DFT results

HSE06 predicts that a complex of platinum on a lattice site and tin on a lattice site (Pt_Si–Sn_Si) in Si (ground-state structure at each charge state q) (remark: the spin is unsure) has a lowest principal elastic dipole moment at charge 0 (positive sign: defect expands the lattice) of -1.1 eV, a second-largest principal component of the elastic dipole tensor for charge state 0 (positive if the defect expands the lattice) of 0.9 eV and a P_1 in the 0 charge state (elastic dipole principal values ordered P_1 ≥ P_2 ≥ P_3, positive for dilatation of the crystal) of 16.7 eV.
HSE06 predicts that interstitial B in hexagonal La2O3 [P-3m1] (in the lowest form on its migration path) (remark: a rival form or path lies close; the supercell may bias an open shell's anisotropy; not checked against measurements) has a minimum principal component of the elastic dipole tensor, charge state -1, Fermi level at the valence band maximum (positive for expansion) of 15.6 eV, an intermediate principal value of the elastic dipole tensor (positive = expansive) for charge state -1, Fermi level at the VBM of 18.4 eV and a P_1 in the -1 charge state for E_F = E_v (elastic dipole principal values ordered P_1 ≥ P_2 ≥ P_3, positive for dilatation of the crystal) of 20.2 eV.
r2SCAN gives interstitial Fe in monoclinic HfO2 [P21/c] (in its lowest form at each charge) (remark: the supercell may bias an open shell's anisotropy; not checked against measurements) a minimum principal component of the elastic dipole tensor, charge state +1, Fermi level at the valence band maximum (positive for expansion) of 1.8 eV, an intermediate principal value of the elastic dipole tensor (positive = expansive) for charge state +1, Fermi level at the VBM of 9.0 eV and a P_1 in the +1 charge state for E_F = E_v (elastic dipole principal values ordered P_1 ≥ P_2 ≥ P_3, positive for dilatation of the crystal) of 14.0 eV.
r2SCAN predicts that a vanadium interstitial in HfSiO4 [No. 141] (in the lowest-energy configuration along its migration path) (remark: the supercell may bias an open shell's anisotropy; not checked against measurements) has a minimum principal component of the elastic dipole tensor, charge state +2, Fermi level at the valence band maximum (positive for expansion) of 8.5 eV, an intermediate principal value of the elastic dipole tensor (positive = expansive) for charge state +2, Fermi level at the VBM of 11.3 eV and a P_1 in the +2 charge state for E_F = E_v (elastic dipole principal values ordered P_1 ≥ P_2 ≥ P_3, positive for dilatation of the crystal) of 21.3 eV.
r2SCAN predicts that a complex of substitutional beryllium on the silicon site and substitutional vanadium on the silicon site in 4H-SiC (ground-state structure at each charge state q) (remark: not checked against measurements) has a minimum principal component of the elastic dipole tensor, charge state -2, Fermi level at the valence band maximum (positive for expansion) of 1.8 eV, an intermediate principal value of the elastic dipole tensor (positive = expansive) for charge state -2, Fermi level at the VBM of 4.3 eV and a P_1 in the -2 charge state for E_F = E_v (elastic dipole principal values ordered P_1 ≥ P_2 ≥ P_3, positive for dilatation of the crystal) of 6.3 eV.
r2SCAN gives Be on Ga's site next to Fe on Ga's site in β-Ga2O3 [C2/m] (in its lowest form at each charge) (remark: the supercell may bias an open shell's anisotropy; not checked against measurements) a minimum principal component of the elastic dipole tensor, charge state +1, Fermi level at the valence band maximum (positive for expansion) of -14.3 eV, an intermediate principal value of the elastic dipole tensor (positive = expansive) for charge state +1, Fermi level at the VBM of -11.6 eV and a P_1 in the +1 charge state for E_F = E_v (elastic dipole principal values ordered P_1 ≥ P_2 ≥ P_3, positive for dilatation of the crystal) of -2.8 eV.
DD-r2SCAN gives a complex of substitutional silver on the zinc site and substitutional lithium on the zinc site (Ag_Zn–Li_Zn) in ZnO (ground-state structure at each charge state q) (remark: the pair may not be bound; not checked against measurements) a minimum principal component of the elastic dipole tensor, charge state -2, Fermi level at the valence band maximum (positive for expansion) of 3.3 eV, an intermediate principal value of the elastic dipole tensor (positive = expansive) for charge state -2, Fermi level at the VBM of 3.4 eV and a P_1 in the -2 charge state for E_F = E_v (elastic dipole principal values ordered P_1 ≥ P_2 ≥ P_3, positive for dilatation of the crystal) of 4.0 eV.
r2SCAN predicts that a complex of substitutional tellurium on the arsenic site and an aluminum vacancy defect (Te_As–Vac_Al) in AlAs (ground-state structure at each charge state q) (remark: not checked against measurements) has a minimum principal component of the elastic dipole tensor, charge state -1, Fermi level at the valence band maximum (positive for expansion) of -3.5 eV, an intermediate principal value of the elastic dipole tensor (positive = expansive) for charge state -1, Fermi level at the VBM of 0.8 eV and a P_1 in the -1 charge state for E_F = E_v (elastic dipole principal values ordered P_1 ≥ P_2 ≥ P_3, positive for dilatation of the crystal) of 2.3 eV.
r2SCAN gives a calcium interstitial (Ca_i) in theta-Al2O3 (in the lowest-energy configuration along its migration path) (remark: not checked against measurements) a minimum principal component of the elastic dipole tensor, charge state +2, Fermi level at the valence band maximum (positive for expansion) of 15.8 eV, an intermediate principal value of the elastic dipole tensor (positive = expansive) for charge state +2, Fermi level at the VBM of 19.6 eV and a P_1 in the +2 charge state for E_F = E_v (elastic dipole principal values ordered P_1 ≥ P_2 ≥ P_3, positive for dilatation of the crystal) of 39.5 eV.
r2SCAN gives Si on Y's site next to Zr on Y's site in cubic Y2O3 [Ia-3] (in its lowest form at each charge) (remark: the supercell may bias an open shell's anisotropy; not checked against measurements) a minimum principal component of the elastic dipole tensor, charge state -1, Fermi level at the valence band maximum (positive for expansion) of -8.8 eV, an intermediate principal value of the elastic dipole tensor (positive = expansive) for charge state -1, Fermi level at the VBM of 2.9 eV and a P_1 in the -1 charge state for E_F = E_v (elastic dipole principal values ordered P_1 ≥ P_2 ≥ P_3, positive for dilatation of the crystal) of 4.7 eV.
HSE06 gives a complex of an arsenic-on-gallium antisite and substitutional selenium on the arsenic site (As_Ga–Se_As) in GaAs (ground-state structure at each charge state q) a minimum principal component of the elastic dipole tensor, charge state +1, Fermi level at the valence band maximum (positive for expansion) of 0.6 eV, an intermediate principal value of the elastic dipole tensor (positive = expansive) for charge state +1, Fermi level at the VBM of 0.6 eV and a P_1 in the +1 charge state for E_F = E_v (elastic dipole principal values ordered P_1 ≥ P_2 ≥ P_3, positive for dilatation of the crystal) of 14.4 eV.
HSE06 gives substitutional palladium on the tin site (Pd_Sn) in rutile SnO2 (ground-state structure at each charge state q) (remark: the supercell may bias an open shell's anisotropy; not checked against measurements) a minimum principal component of the elastic dipole tensor, charge state -1, Fermi level at the valence band maximum (positive for expansion) of -1.8 eV, an intermediate principal value of the elastic dipole tensor (positive = expansive) for charge state -1, Fermi level at the VBM of -1.6 eV and a P_1 in the -1 charge state for E_F = E_v (elastic dipole principal values ordered P_1 ≥ P_2 ≥ P_3, positive for dilatation of the crystal) of 4.9 eV.
r2SCAN predicts that a complex of substitutional lanthanum on the zirconium site and an oxygen vacancy defect (La_Zr–Vac_O) in ZrHfO4 [No. 7] (ordered alloy, lowest-energy configuration for each charge state) (remark: not checked against measurements) has a minimum principal component of the elastic dipole tensor, charge state +1, Fermi level at the valence band maximum (positive for expansion) of 6.9 eV, an intermediate principal value of the elastic dipole tensor (positive = expansive) for charge state +1, Fermi level at the VBM of 11.3 eV and a P_1 in the +1 charge state for E_F = E_v (elastic dipole principal values ordered P_1 ≥ P_2 ≥ P_3, positive for dilatation of the crystal) of 12.4 eV.
r2SCAN predicts that C on Si's site next to interstitial Na in alpha-quartz SiO2 [P3221] (in its lowest form at each charge) (remark: not checked against measurements) has a minimum principal component of the elastic dipole tensor, charge state +1, Fermi level at the valence band maximum (positive for expansion) of -8.3 eV, an intermediate principal value of the elastic dipole tensor (positive = expansive) for charge state +1, Fermi level at the VBM of -6.0 eV and a P_1 in the +1 charge state for E_F = E_v (elastic dipole principal values ordered P_1 ≥ P_2 ≥ P_3, positive for dilatation of the crystal) of 1.7 eV.
HSE06 gives substitutional tin on the aluminum site (Sn_Al) in rhombohedral perovskite AlLaO3 (ground-state structure at each charge state q) (remark: rough, as the host's stress is far from linear; not checked against measurements) a minimum principal component of the elastic dipole tensor, charge state +1, Fermi level at the valence band maximum (positive for expansion) of 15.3 eV, an intermediate principal value of the elastic dipole tensor (positive = expansive) for charge state +1, Fermi level at the VBM of 17.6 eV and a P_1 in the +1 charge state for E_F = E_v (elastic dipole principal values ordered P_1 ≥ P_2 ≥ P_3, positive for dilatation of the crystal) of 17.6 eV.
HSE06 predicts that a complex of substitutional zirconium on the indium site and a fluorine interstitial (Zr_In–F_i) in cubic In2O3 (ground-state structure at each charge state q) (remark: not checked against measurements) has a lowest principal elastic dipole moment at charge 0 (positive sign: defect expands the lattice) of 2.6 eV, a second-largest principal component of the elastic dipole tensor for charge state 0 (positive if the defect expands the lattice) of 7.1 eV and a P_1 in the 0 charge state (elastic dipole principal values ordered P_1 ≥ P_2 ≥ P_3, positive for dilatation of the crystal) of 7.5 eV.
r2SCAN predicts that a complex of substitutional germanium on the aluminum site and substitutional titanium on the aluminum site (Ge_Al–Ti_Al) in AlN (ground-state structure at each charge state q) (remark: the pair may not be bound; not checked against measurements) has a minimum principal component of the elastic dipole tensor, charge state +2, Fermi level at the valence band maximum (positive for expansion) of -0.7 eV, an intermediate principal value of the elastic dipole tensor (positive = expansive) for charge state +2, Fermi level at the VBM of 0.3 eV and a P_1 in the +2 charge state for E_F = E_v (elastic dipole principal values ordered P_1 ≥ P_2 ≥ P_3, positive for dilatation of the crystal) of 15.3 eV.
HSE06 predicts that a complex of substitutional gallium on the zirconium site and an oxygen vacancy defect (Ga_Zr–Vac_O) in baddeleyite (ZrO2) (ground-state structure at each charge state q) (remark: not checked against measurements) has a minimum principal component of the elastic dipole tensor, charge state +1, Fermi level at the valence band maximum (positive for expansion) of -11.3 eV, an intermediate principal value of the elastic dipole tensor (positive = expansive) for charge state +1, Fermi level at the VBM of -6.0 eV and a P_1 in the +1 charge state for E_F = E_v (elastic dipole principal values ordered P_1 ≥ P_2 ≥ P_3, positive for dilatation of the crystal) of 1.3 eV.
DD-r2SCAN gives a complex of substitutional carbon on the boron site and substitutional silicon on the boron site (C_B–Si_B) in BN [No. 216] (ground-state structure at each charge state q) (remark: not checked against measurements) a lowest principal elastic dipole moment at charge 0 (positive sign: defect expands the lattice) of 7.3 eV, a second-largest principal component of the elastic dipole tensor for charge state 0 (positive if the defect expands the lattice) of 16.4 eV and a P_1 in the 0 charge state (elastic dipole principal values ordered P_1 ≥ P_2 ≥ P_3, positive for dilatation of the crystal) of 38.2 eV.
RPBE predicts that substitutional phosphorus on the zirconium site (P_Zr) in rock-salt ZrN (remark: not checked against measurements) has a lowest principal elastic dipole moment (positive sign: defect expands the lattice) of -1.6 eV, a middle principal value of the elastic dipole tensor P_ij (positive = expands the crystal) of -1.6 eV and an elastic dipole tensor, max. principal value (> 0 for expansion) of 2.3 eV.
PBEsol gives interstitial Sn in rutile GeO2 [P42/mnm] (in the lowest form on its migration path) (remark: not checked against measurements) a minimum principal component of the elastic dipole tensor, charge state +4, Fermi level at the valence band maximum (positive for expansion) of 32.8 eV, an intermediate principal value of the elastic dipole tensor (positive = expansive) for charge state +4, Fermi level at the VBM of 34.1 eV and a P_1 in the +4 charge state for E_F = E_v (elastic dipole principal values ordered P_1 ≥ P_2 ≥ P_3, positive for dilatation of the crystal) of 57.0 eV.
DD-r2SCAN predicts that As on B's site next to a vacancy of B in cubic BAs [F-43m] (in its lowest form at each charge) (remark: not checked against measurements) has a lowest principal elastic dipole moment at charge 0 (positive sign: defect expands the lattice) of 5.9 eV, a second-largest principal component of the elastic dipole tensor for charge state 0 (positive if the defect expands the lattice) of 11.1 eV and a P_1 in the 0 charge state (elastic dipole principal values ordered P_1 ≥ P_2 ≥ P_3, positive for dilatation of the crystal) of 18.5 eV.
HSE06 predicts that a helium interstitial (He_i) in CuAu-I ordered GaInAs2 [No. 115] (alloy with ordered site occupancies, in the most stable geometry found along its diffusion pathway) (remark: a rival form or path lies close; not checked against measurements) has a lowest principal elastic dipole moment at charge 0 (positive sign: defect expands the lattice) of 1.4 eV, a second-largest principal component of the elastic dipole tensor for charge state 0 (positive if the defect expands the lattice) of 1.6 eV and a P_1 in the 0 charge state (elastic dipole principal values ordered P_1 ≥ P_2 ≥ P_3, positive for dilatation of the crystal) of 1.9 eV.
r2SCAN predicts that a complex of substitutional phosphorus on the nitrogen site and a nitrogen vacancy defect (P_N–Vac_N) in θ-TaN [No. 187] (in the lowest-energy configuration along its migration path) (remark: a rival form or path lies close; not checked against measurements) has a lowest principal elastic dipole moment (positive sign: defect expands the lattice) of 23.2 eV, a middle principal value of the elastic dipole tensor P_ij (positive = expands the crystal) of 23.2 eV and an elastic dipole tensor, max. principal value (> 0 for expansion) of 24.2 eV.
DD-r2SCAN gives a complex of substitutional nitrogen on the oxygen site and an oxygen vacancy defect (N_O–Vac_O) in cubic Sc2O3 (ground-state structure at each charge state q) (remark: the supercell may bias an open shell's anisotropy; not checked against measurements) a lowest principal elastic dipole moment at charge 0 (positive sign: defect expands the lattice) of 1.8 eV, a second-largest principal component of the elastic dipole tensor for charge state 0 (positive if the defect expands the lattice) of 3.0 eV and a P_1 in the 0 charge state (elastic dipole principal values ordered P_1 ≥ P_2 ≥ P_3, positive for dilatation of the crystal) of 5.0 eV.
r2SCAN gives a complex of boron on a lattice site and tin on a lattice site (B_C–Sn_C) in diamond (C) (ground-state structure at each charge state q) a minimum principal component of the elastic dipole tensor, charge state +1, Fermi level at the valence band maximum (positive for expansion) of 34.6 eV, an intermediate principal value of the elastic dipole tensor (positive = expansive) for charge state +1, Fermi level at the VBM of 55.0 eV and a P_1 in the +1 charge state for E_F = E_v (elastic dipole principal values ordered P_1 ≥ P_2 ≥ P_3, positive for dilatation of the crystal) of 55.0 eV.
PBEsol predicts that a complex of aluminum on a lattice site and a vacancy (Al_Pt–Vac_Pt) in Pt (in the lowest-energy configuration along its migration path) (remark: this method missed its lab check) has a lowest principal elastic dipole moment (positive sign: defect expands the lattice) of -15.3 eV, a middle principal value of the elastic dipole tensor P_ij (positive = expands the crystal) of -14.9 eV and an elastic dipole tensor, max. principal value (> 0 for expansion) of -14.9 eV.
r2SCAN predicts that a complex of substitutional scandium on the gallium site and a nitrogen vacancy defect (Sc_Ga–Vac_N) in GaN (ground-state structure at each charge state q) (remark: not checked against measurements) has a lowest principal elastic dipole moment at charge 0 (positive sign: defect expands the lattice) of -1.4 eV, a second-largest principal component of the elastic dipole tensor for charge state 0 (positive if the defect expands the lattice) of 2.4 eV and a P_1 in the 0 charge state (elastic dipole principal values ordered P_1 ≥ P_2 ≥ P_3, positive for dilatation of the crystal) of 7.5 eV.
HSE06 gives a complex of substitutional chlorine on the oxygen site and an oxygen vacancy defect (Cl_O–Vac_O) in Cu2O [No. 224] (ground-state structure at each charge state q) (remark: not checked against measurements) a minimum principal component of the elastic dipole tensor, charge state +1, Fermi level at the valence band maximum (positive for expansion) of 1.2 eV, an intermediate principal value of the elastic dipole tensor (positive = expansive) for charge state +1, Fermi level at the VBM of 1.3 eV and a P_1 in the +1 charge state for E_F = E_v (elastic dipole principal values ordered P_1 ≥ P_2 ≥ P_3, positive for dilatation of the crystal) of 2.4 eV.